Simulation summary

Compound & Symmetry & System & experiment & Method & Remark & Result \\
\hline
CoS2 & Pa-3 & spin-unpolarized & CoS2 (cP12, Pa-3): a = 5.53 Å; CoS2 (cattierite, Pa-3): density = 4.821 g/cm³ & DFT (PBEsol) & - & unit-cell parameter a 5.382 Å; ρ_calc 5.242 g cm⁻³ \\
ordered InSb0.4As0.6 & C2 & - & - & r2SCAN meta-GGA & - & mean Sb-site bond distance (CN = 4) 2.820 Å \\
AuNiSn2 & P3m1 & - & - & optB88-vdW & doubtful: it includes the strain energy of another functional's geometry & formation energy from the elements -0.21 eV/atom \\
ZnBeSeTe & P3m1 & - & - & DFT (PBE) & doubtful & static dielectric constant ε0 9.5 \\
Ti2MoHf2N5 & Imm2 & - & - & MACE-MPA-0 (machine-learned potential) & - & formation energy from the elements -1.48 eV/atom \\
ordered MoS0.5Se1.5 & P3m1 & (0001) plane strained biaxially by -1.5% & - & GW (G0W0 from PBE) & - & calculated minimum direct band gap 1.840 eV \\
Fe2O3 & R-3c & (10-10) plane strained biaxially by +0.5% & - & rigid-ion Morse (force field) & - & energy difference ΔE with respect to the unstrained lattice 0.580 meV atom⁻¹; direction-averaged in-plane stress σip (positive for tension) 1.928 GPa \\
AlPS4 & P-42c & (001) in-plane biaxial strain of +2.4%, no out-of-plane cell relaxation & - & r2SCAN meta-GGA & - & calculated minimum direct band gap 3.232 eV \\